DFT results

Task: estimate the r2SCAN result for O vacancy with added H near the amorphous HfO2/amorphous SiO2 interface (1.2 angstroms inside the HfO2 (amorphous) from interface 1) (remark: one site in one model; the glass itself may hold the carrier; includes a wider rearrangement of the stack; its rebonding leaves an atom further out short of a bond; its depth differs with its charge; the same calculation in HSE06 missed its lab check).
Answer: transition level above valence band of amorphous HfO2 (+1/-1) 3.77 eV